At the r2SCAN+rVV10 level, tetragonal pentatungsten trisilicide (101) deposited on hexagonal osmium(0001) shows a work of separation of 5.41 J/m², a shortest distance across of 2.46 Å and a contact potential of -0.67 eV.